Simulation summary

Compound, Space group, Case, Method, Remark, Result
monoclinic HfO2, P21/c, "Mg on Hf's site next to Sc on Hf's site, in its lowest form at each charge", r²SCAN, the supercell may bias an open shell's anisotropy; not checked against measurements, lowest eigenvalue of the elastic dipole tensor in charge state 0 (positive for lattice expansion) -5.3 eV; intermediate eigenvalue of the elastic dipole tensor in charge state 0 (positive for lattice expansion) -0.5 eV; largest eigenvalue of the defect force-dipole tensor at charge 0 (positive when the defect expands the lattice) 6.0 eV
single Ti atom adsorbed on a free-standing 2H-WS2 monolayer at +2% biaxial strain, -, -, HSE06, "such sites, shapes and spins missed their lab check", "M_tot (spin only, q = +2) 2 μB; nearest-neighbour Ti–S distance in charge state +2 2.44 angstrom; Ti atom height h relative to the outer atomic plane of the sheet at charge +2 1.53 angstrom; Bader charge of the Ti atom in charge state +2 1.43 e; M_tot (spin only, q = +1) 3 μB; nearest-neighbour Ti–S distance in charge state +1 2.48 angstrom"
clean GaN(10-10) surface, -, "reaction PH3(g) → PH2* + H* (dissociative adsorption; PH2 goes to the Ga atom and H to the N atom) at two bonded surface atoms (bare Ga and bare N), 1.32 nm² slab cell", transition-state theory on HSE06-D3(BJ)//r2SCAN+rVV10, r2SCAN+rVV10 missed its lab check on barriers, "log rate (base 10, s⁻¹ per free site) with the gas at 1 Torr as the initial state, at 700 °C 4.0; log rate (base 10, s⁻¹ per free site) with the gas at 1 Torr as the initial state, at 900 °C 3.9; log rate (base 10, s⁻¹ per free site) with the gas at 1 Torr as the initial state, at 1100 °C 3.8; log k (base 10, s⁻¹) referenced to the adsorbed state, T = 700 °C 9.1; log k (base 10, s⁻¹) referenced to the adsorbed state, T = 900 °C 9.8; log k (base 10, s⁻¹) referenced to the adsorbed state, T = 1100 °C 10.3"
wurtzite ZnO, P63mc, "Cd migration by the vacancy mechanism, path: the lowest for long-range travel, on Zn's site, paired with a vacancy of Zn, charge -2", HSE06, a rival form or path lies close; not checked against measurements, "migration volume (positive if pressure raises the barrier) 0.6 Å3; strain derivative of the migration barrier for biaxial strain in the (001) plane (tensile positive) -5 meV/%; minimum strain derivative of the migration barrier over orientations, uniaxial stress along [100] (tensile strain positive) -11 meV/%; largest (most positive) strain coefficient of the migration energy among orientations, under uniaxial tension along [100] 4 meV/%"
"GaF3(01-12), fivefold site", -, "ligand transfer F* + AlH(CH3)2 → H* + AlF(CH3)2, which hands H to a top Ga atom (originally bonded to 5 F), lateral cell area of 2.01 nm²", r2SCAN+rVV10, -, "zero-point correction to the adsorption energy before reaction 0.1 eV; zero-point energy correction to the reaction energy, from separated reactants to separated products 0.03 eV"
"shorted parallel-plate capacitor made of (0001)-oriented WZ Al0.67Sc0.33N and (111)-oriented, titanium-terminated TiN electrodes", -, "8 cation planes thick, zigzag ordering of the rarer cation, rock-salt TiN electrode strained to the film, abrupt single-domain, W substituted for all metal of the first electrode plane at the top interface, P oriented toward the top interface", r2SCAN+rVV10, not checked against measurements; the electrode is strained by up to 5.6%; an electrode reconstructed, out-of-plane internal field E_int in the film (positive if parallel to the polarization) 4.4 MV/cm
adlayer of NiCp on Al-terminated NiAl(100), -, simulation cell of 1.49 nm² in the surface plane, rev-vdW-DF2, not checked against measurements, "average formation energy per adsorbate at a coverage of 4.7 nm⁻², relative to bulk Ni and gas-phase CH4 and H2 4.71 eV"
(0001) face of bare rhenium, -, "ordered monolayer of the carboxylic acid C5H10O2 (R-COOH → RCOO* + ½ H2, R = butyl)", BEEF-vdW on rev-vdW-DF2 geometries, "not checked against measurements; a small difference, which magnifies errors", reaction energy per additional molecule as coverage goes from 3.81 to 4.36 nm⁻² (negative if favourable) -2.1 eV; reaction energy per additional molecule as coverage goes from 4.36 to 5.08 nm⁻² (negative if favourable) -1.5 eV
cubic CaF2, -, "H in an interstitial position adjacent to a La-on-Ca substitution, charge 0, atom: F with 3 Ca at 2.26 to 2.39 Å and 1 La at 2.40 Å, 2.4 Å from the defect", r²SCAN, -, ground-state Bader charge of F -0.83 e; F Bader charge variation ΔQ with respect to the perfect lattice 0.02 e
Al8As7Sb, "F-43m, cubic", "Te-on-As substitution, ordered alloy, 24g Wyckoff site, 4-fold Al coordination, average bond length 2.47 Å", HSE06, a further charge may be stable; this method missed its lab check, highest stable charge state 1 e; lowest charge state that is stable 0.00 e
B2Zr, "P6/mmm, hexagonal", "Re diffusing by the vacancy mechanism, substitutional on the Zr site, paired with V_Zr", RPBE on r2SCAN geometries, the same calculation in r2SCAN missed its lab check; may not be converged with the cell's size, activation energy of diffusion at a fixed vacancy concentration 4.86 eV
amorphous In-Ga-Zn-O (In:Ga:Zn = 1:3:6), -, "Ga atom (bonded to 4 O; 1.99 Å from the defect) at an O vacancy (charge +2; the missing O was bonded to 2 Ga and 1 Zn; nearest metals Ga at 1.6 Å, Ga at 2.0 Å, Zn at 2.4 Å, Ga at 3.3 Å and Zn at 3.3 Å)", HSE06 on r2SCAN geometries, such values missed their lab check; a learned potential made the glass; includes a lasting rearrangement of the glass, nuclear quadrupole coupling constant C_Q of ⁷¹Ga 19.6 MHz
clean (110) surface of tantalum, -, "N atom (in N2; bonded to N, and to 3 Ta of the surface; one of 2 alike) of reacted N2O (split into N2 (on Ta) and O (on Ta)), surface concentration Γ = 0.81 nm⁻²", r2SCAN ΔSCF on r2SCAN+rVV10 geometries, other products may be lower, "N 1s binding energy (referenced to the Fermi level, calibrated to one measured line) 398.08 eV"
"clean (010)-oriented NiSi surface (Pnma convention, b shorter than a and c)", -, "surface Ni atom (bonded to 4 Si, and to Cl of the adsorbate; 0.2 Å above the adsorbate-free surface's top heavy atom) beside intact adsorbed InCl3, surface concentration Γ = 0.89 nm⁻²", PBEsol ΔSCF on r2SCAN+rVV10 geometries, "its lab check passed, but had no case like this; the thin slab distorts; the surface is metastable, as it has a lower form; partly dissociated, with a bond stretched by over 18%; at best metastable, as a reacted form is lower", binding energy offset of the nickel 2p3/2 photoemission peak from the substrate's own peak -0.79 eV
HfO4Zr, "Cmmm, orthorhombic", W-on-Zr substitution, HSE06, "spin-orbit coupling matters here, and is left out; less sure for a partly filled d or f shell; a charge may not be stable; the carriers may be the host's own; the host's gap may be too narrow", (3−/−) CTL above the VBM 5.28 eV; (3−/−) CTL below the CBM 0.07 eV
HCOOH* → CHOH* + O* on Rh(111) with 2.5 Me-amd per nm², -, "1.57 nm² cell, Me-amd: N,N'-dimethylacetamidinate", r2SCAN+rVV10//rev-vdW-DF2, "the same calculation in rev-vdW-DF2 missed its lab check on clean surfaces' barriers; the barrier may be too high, as the path starts above the reactants' lowest state; any barrier to entering the layer is left out; the slab's lower magnetic state isn't used", "apparent activation barrier, referenced to the gas-phase reactant -0.02 eV"